Simulation summary

Crystal, Space group, Theory, Largest long-lived d-shell local moment in the paramagnetic state [μ_B], Maximum equal-time d-shell moment [μ_B], Mass enhancement m*/m
Al2Co3, R-3m, PBEsol+DMFT, 0.769, 1.542, 2.397